First-principles data

Within DFT (r2SCAN), the magnesium tantalum oxide Mg2TaO3 in P-3m1 is found to have a theoretical bandgap energy of 0.00 eV.

ordered Hg0.5Zn0.5Te in P63mc was studied in Stillinger-Weber (force field), where its V/N equals 30.9 A^3/atom.

Within DFT (r2SCAN), the Rh-Sn compound RhSn2 in Cmce (uniaxial strain ε = -2% along [100]) (remark: doubtful: the average over energy may be far from the value at the Fermi level itself, and can even change the other way) is found to have a density of electronic states g(E) within roughly 0.4 eV on either side of the Fermi level of 0.362 states/eV per atom.

Within DFT (r2SCAN), the Hf-Ga compound Hf5Ga3 in P63/mcm (biaxially strained by +1.6% in the (0001) plane) is found to have a strain perpendicular to the (0001) plane of -0.935 %.

Within SevenNet-0 (machine-learned potential), the Mn-Pd-In compound MnPd6In in P4/mmm is found to have a C44 of 63.43 GPa, a VRH Poisson's ratio of 0.367, a longitudinal sound speed in the polycrystalline material of 4.344 km s⁻¹, a vt (polycrystal) of 1.990 km s⁻¹ and a Debye temperature derived from elastic moduli of 265.4 K.

the Mn-V-Cr-Ir compound Mn8V3CrIr4 in Pm-3m was studied in DFT-PBEsol (remark: doubtful), where its ΔHf equals -0.14 eV/atom.

Within SG4, OSb3Te3 in P63/m (remark: doubtful) is found to have a density of electronic states g(E) within roughly 0.4 eV on either side of the Fermi level of 0.355 states/eV per atom.

Within DFT-PBEsol, YAlSi2 in P-3m1 is found to have a ΔHf of -0.50 eV/atom.

Within optB88-vdW, C9H10As2 in P21 (remark: doubtful: it includes the strain energy of another functional's geometry) is found to have a ΔHf of 0.15 eV/atom.

CeN (cerium nitride) in Fm-3m (biaxially strained by +0.5% in the (111) plane) was studied in DFT (r2SCAN), where its a-axis length equals 5.046 Å, its mass per unit volume equals 7.969 g/cm^3, its mean NN distance equals 2.523 Å, its minimum first-shell distance around N equals 2.523 Å, its largest N–ligand distance in the first coordination shell equals 2.523 Å and its strain perpendicular to the (111) plane equals -0.409 %. Measurements on unstrained CeN (NaCl type, Fm-3m) find a = 5.02 Å. Measurements on unstrained CeN (cubic, Fm-3m) find a density of 8.09 g/cm³ (theoretical density).

the Ru-Rh-Ni compound Ru4RhNi in P3m1 was studied in DFT (r2SCAN), where its V/N equals 13.1 A^3/atom.

Within DFT-PBEsol, Ca2Ti2O5 in P4/mmm is found to have a density of electronic states g(E) within roughly 0.2 eV on either side of the Fermi level of 0.362 states/eV per atom.

O12Sc6Te in R-3 was studied in MACE-MPA-0 (machine-learned potential), where its ΔHf equals -3.21 eV/atom.

Within DFT (r2SCAN), BGa3N2P2 in P3m1 (pressure: 6 GPa) is found to have a density of electronic states g(E) within roughly 0.2 eV on either side of the Fermi level of 0.074 states/eV per atom.

Within PET-OMAD-S (machine-learned potential), the lithium silver gold bromide Li8AgAuBr6 in Immm is found to have a frequency of the lowest Γ-point optical mode (negative values denote imaginary frequencies) of -51.72 cm-1.

SbN9 in R-3 (at 2 GPa) was studied in HSE06+D3, where its a-axis length equals 7.044 Å, its unit-cell parameter c equals 18.87 Å, its mass per unit volume equals 3.045 g/cm^3, its mean NN distance equals 1.259 Å, its minimum first-shell distance around Sb equals 2.150 Å and its largest Sb–ligand distance in the first coordination shell equals 2.150 Å.

Within DD-RSH-CAM, AsB8P6Sb in Amm2 (uniaxial strain ε = -2.4% along [001]) is found to have a theoretical lowest direct bandgap of 1.543 eV.

Within DFT (r2SCAN), Y2C (diyttrium carbide) in R-3m is found to have a C13 of 22.69 GPa, a C33 of 114.5 GPa, a C44 of 13.34 GPa, a VRH Poisson's ratio of 0.300, a longitudinal sound speed in the polycrystalline material of 4.846 km s⁻¹ and a vt (polycrystal) of 2.590 km s⁻¹.

Within MACE-MPA-0 (machine-learned potential), BaCa2Cu2Al2 in R-3m (remark: doubtful: it relaxed to a cell whose proportions differ from the given one's by over 8%) is found to have a ΔHf of -0.12 eV/atom.

Cl2GaI2Y in P-1 (+2% (001) biaxial strain, out-of-plane dimension fixed) was studied in hybrid DFT (HSE06), where its electron effective mass m* equals 1.19 m_e.

Within DFT-PBEsol, Al2GaIn3PSb5 in Cm (remark: doubtful: the gap is so narrow that the bands may be inverted) is found to have a directionally averaged hole effective mass (harmonic mean) of 0.062 m_e.

Ti3Ta2NbGe4 in Amm2 (+1% biaxial strain in the (001) plane) was studied in SOGGA, where its density of electronic states g(E) within roughly 0.2 eV on either side of the Fermi level equals 0.367 states/eV per atom.

Ti6Ga2C in Fm-3m was studied in DFT-PBEsol, where its V/N equals 14.8 A^3/atom.

Within DFT (r2SCAN), face-centered cubic ruthenium is found to have a density of electronic states g(E) within roughly 0.2 eV on either side of the Fermi level of 1.033 states/eV per atom, a mean Fermi speed of 7.082 10⁵ m/s, a polycrystalline shear modulus in the Voigt-Reuss-Hill approximation of 201.6 GPa, a Young's modulus (Voigt–Reuss–Hill average) of 503.5 GPa, a C11 of 510.9 GPa and a C12 of 246.1 GPa. When Ru (P63/mmc) is measured, the shear modulus is 172.7 GPa and the Young's modulus is 430 GPa.

Within PBEsol+SOC, the rhodium zinc arsenide Rh3Zn2As in P-3m1 (constrained to the Rh3Zn2Sb lattice) is found to have a theoretical bandgap energy of 0.00 eV.

Within hybrid DFT (HSE06), Ba2AsH in P4/nmm is found to have a C33 of 91.43 GPa, a C44 of 14.17 GPa, a VRH Poisson's ratio of 0.271, a longitudinal sound speed in the polycrystalline material of 3.465 km s⁻¹, a vt (polycrystal) of 1.943 km s⁻¹ and a Debye temperature derived from elastic moduli of 210.4 K.

Within PET-OMat-S (machine-learned potential), the Ta-Ag-Zn compound TaAg5Zn4 in P4/mmm is found to have a ΔHf of 0.03 eV/atom.

the magnesium mercury selenide Mg3Hg4Se7 in R3m (R3m atomic arrangement with 14% mixed pairs) was studied in hybrid DFT (HSE06), where its theoretical bandgap energy equals 0.50 eV.

Within WC, F2HK in R-3m is found to have a theoretical lowest direct bandgap of 7.095 eV.

As5CTa6 in Amm2 was studied in DFT-PBEsol, where its ΔHf equals -0.01 eV/atom.

Within DFT-PBEsol, CCr3N5Ti3 in P3m1 is found to have a net spin moment of 0.46 μ_B/atom.

C3H6N8 in P-1 (biaxially strained by -1% in the (001) plane) was studied in r2SCAN+D3(BJ), where its theoretical lowest direct bandgap equals 4.313 eV.